{"formula": "monoclinic HfO2", "sg": "P21/c", "case": "Si on Hf's site, charge -1, spin 1/2, about C1 symmetry", "xc": "DD-PBE0 on HSE06 geometries", "N↑ − N↓ summed over all Hf atoms [electrons]": 0.04, "N↑ − N↓ summed over all O atoms [electrons]": 0.35, "N↑ − N↓ summed over all Si atoms [electrons]": 0.61}